DFT results

r2SCAN+rVV10 with HSE06 band edges run on cubic ErSb (100) on top of cubic RbHgF3 (100), lattice match 4 (remark: this method failed a lab check: a barrier's change between two metals on one substrate; 4f levels left out) finished: barrier height Φ_Bn = -0.0779 eV, barrier height Φ_Bp = 2.30 eV
r2SCAN+rVV10 with HSE06 band edges run on cubic LaZn (100) on top of tetragonal CdSnP2 (100) (remark: this method failed a lab check: a barrier's change between two metals on one substrate) finished: barrier height Φ_Bn = 0.332 eV, barrier height Φ_Bp = 0.867 eV